DFT results

monoclinic In5AlGa2N8 in Cm by r²SCAN → average distance d_avg from Al to the 4 nearest atoms 1.940 angstrom, average distance d_avg from Ga to the 4 nearest atoms 1.983 angstrom
Zr2Ti2Se3S5 in Cm by r²SCAN+D3(BJ) (remark: doubtful: the cell and its end members may not have kept one structure) → ZrTiS4–ZrTiSe4 mixing energy (P2/m endmembers as reference) 8.468 meV/atom